1. Mg₂ZnN₂ (space group I4/mmm, tetragonal), (110) surface, film 8.8 angstroms in thickness: HSE03 calculated band gap 1.62 eV